Calculated properties

r²SCAN+rVV10 predicts that ScRbGeS3 (space group P21/m, monoclinic) has a hole eff. mass (b direction) of 0.60 m0 and an effective hole mass m_h parallel to [101] of 1.2 m0.
r²SCAN predicts that Nb5Se4 (space group I4/m, tetragonal) has a lightness in the CIE L*a*b* color space of 76, a CIE a* of 1, a yellowness (b*) of 2 and a chroma in the CIE L*a*b* colour space of 2.
r²SCAN predicts that PtRh3V4 (space group Pmma, orthorhombic) has a Bader volume averaged over V sites of 9.8 Å³, a Bader volume averaged over Rh sites of 17.1 Å³ and a Bader volume averaged over Pt sites of 19.3 Å³.
r²SCAN+rVV10 gives TiMn2S6 (space group C2/m, monoclinic) a rigidity modulus of 21.3 GPa, a Young's modulus of 53.9 GPa, a Poisson's coefficient ν of 0.26, a ρ of 3.41 g/cm³, a hydrostatic bulk modulus of 30.1 GPa and a universal anisotropy index A^U of 9.9.
r²SCAN predicts that AuYLa (space group P4/nmm, tetragonal) has a computed E_g of 0.00 eV.
r²SCAN gives In2Ba3GeSi (space group Imm2, orthorhombic) an average QTAIM charge of Ba of 1.20 e, an average QTAIM charge of In of -0.44 e, an average QTAIM charge of Ge of -1.36 e and an average QTAIM charge of Si of -1.35 e.
r²SCAN+rVV10 predicts that Sn3EuI8 (space group R-3m, rhombohedral) has a number of electrons in occupied 5p states per I atom of 5.2 and a DOS-weighted average of E − E_VBM over occupied I 5p states of -3.77 eV.
r²SCAN+U gives RbPbCrF6 (space group P3) a conduction-band density-of-states effective mass of 3.4 m0, a CB effective density of states at room temperature of 1.6e+20 per cm³, a ΔE to next CB (same spin) of 0.25 eV, an energy separation to the opposite-spin conduction band minimum of 0.57 eV, a m_h* of 9.3 m0 and a valence-band density-of-states effective mass of 10 m0.
HSE gives PbLaH (space group Cmcm, orthorhombic) a computed E_g (with SOC) of 0.00 eV.
r²SCAN predicts that Ta3GaC (space group Cmcm) (remark: metallic, and in good metals electrons carry most of the heat) has a B/G of 2.23, a longitudinal wave velocity of 5.13 km/s, a shear sound velocity of 2.72 km/s, a Debye velocity of 3.04 km/s, a Θ_D of 370 K and a κ_L,min of 0.99 W/m·K.
r²SCAN+rVV10 gives Cu2TlAsBr6 (space group R-3, rhombohedral) an average volume per atom of 29.8 Å³/atom.
r²SCAN predicts that Sr3Ca12Y (space group P4/mmm) has a V_zz(Y) of 0.53 ×10²¹ V/m² and an yttrium electric field gradient (EFG) asymmetry parameter of 0.00.
r²SCAN+rVV10 shifted to the HSE06 gap predicts that lithium tellurite (space group C2/c, monoclinic) has a refractive index n for 589 nm light polarised at 28° to the c axis of 1.77, a refractive index n_b at 589 nm of 1.92 and an index of refraction at 589 nm along a principal axis tilted 22° from a of 1.93.
r²SCAN predicts that SnAlHf4 (space group I422, tetragonal) has an ε_2^inter(0.5 eV) of 44, an ε_2^inter(0.75 eV) of 27, an ε_2^inter(1 eV) of 26, an ε_2^inter(1.25 eV) of 22, an ε_2^inter(1.5 eV) of 17 and an ε_2^inter(2 eV) of 15.
r²SCAN gives Ru2LaGeP (space group I4mm, tetragonal) a Bader volume averaged over La sites of 20.7 Å³, a Bader volume averaged over Ru sites of 17.5 Å³, a Bader volume averaged over Ge sites of 17.2 Å³ and a Bader volume averaged over P sites of 16.8 Å³.
r²SCAN gives Al2Ag4Y (space group I4/mmm, tetragonal) (remark: metallic, and in good metals electrons carry most of the heat) an electronic thermal conductivity LσT at room temperature (Wiedemann–Franz) of 38 W/m·K, a B/G of 2.78, a longitudinal wave velocity of 4.50 km/s, a shear sound velocity of 2.22 km/s, a Debye velocity of 2.49 km/s, a Θ_D of 282 K and a κ_L,min of 0.72 W/m·K.